Calculated properties

Crystal	Space group	System	Method	Remark	Result
B2 CoAl	Pm-3m	(110) surface, 8.1 Å film	r²SCAN	doubtful: it includes the strain energy of another functional's geometry	surface energy γ 2.5 J/m^2
monoclinic BiSb3Se2Te4	Cm, #8	-	PBE+D3(BJ)	-	bulk elastic modulus 38 GPa
Ta2VO6	P42/mnm	Cr substituting for V, 1 in 4	PBEsol	not the ground state; doubtful: the moment doesn't fit the electron count, so bands are partly filled on this k-mesh	total magnetic moment per cell 11.66 μB; max. atomic spin moment m_s 2.810 μB
TaMoS4	P-6m2	neutral Ta-on-Mo antisite, 24-atom cell	PBEsol	doubtful	average DOS within approximately ±0.4 eV of the Fermi level 0.447 states/eV per atom
orthorhombic BaAg2TiSe4	I222, #23	-	CHGNet 0.3.0+D3(BJ) (machine-learned potential)	doubtful: it relaxed to a cell whose proportions differ from the given one's by over 8%	atomic volume 26 Å³/atom
orthorhombic Cs3Rb3O2Br2	Fmmm, #69	-	MACE-MPA-0 (machine-learned potential)	-	bulk elastic modulus 19 GPa
SrCaAl4Si4	P2/m	-	PBE	-	unit-cell edge length a 7.226 Å; lattice constant b 4.198 Å; c-axis lattice parameter 7.282 Å; ∠(a, c) of the conventional cell 90.01 °
orthorhombic GeSi5	Imm2, #44	Ge-site Ga, 1 in 5	PBE	doubtful: the k-points may have missed a band edge, or a crossing of bands	computed largest energy gap near the Fermi level 0.562 eV; computed highest occupied to lowest unoccupied eigenvalue gap 0.000 eV
WTiIr2O8	Immm	neutral O vacancy (next to 2 Ir and 1 W), 24-atom cell	r²SCAN	-	average DOS within approximately ±0.4 eV of the Fermi level 0.261 states/eV per atom
orthorhombic GaAl5P6	C222, #21	-	HSE06	-	computed largest energy gap near the Fermi level 2.334 eV; computed highest occupied to lowest unoccupied eigenvalue gap 2.334 eV
fcc indium (001)	-	21.1 Å film	PBEsol	doubtful	average DOS within approximately ±0.2 eV of the Fermi level 0.455 states/eV per atom
spinel zinc indate	Fd-3m, #227	-	PBE	-	formation energy per atom -1.5 eV per atom